Compound; Symmetry; Method; Unscreened plasma energy of free electrons [eV]; Least unscreened plasma energy over polarisations [eV]; Lowest plasmon [eV]; Plasmonic quality −ε1/ε2 at 633 nm; Sunlight absorbed by an opaque piece [%]; Daylight through a 10 nm film [%]
RhCaGe₂; Cmcm; r²SCAN; 4.79; 3.76; 16.23; 0.20; 44; 39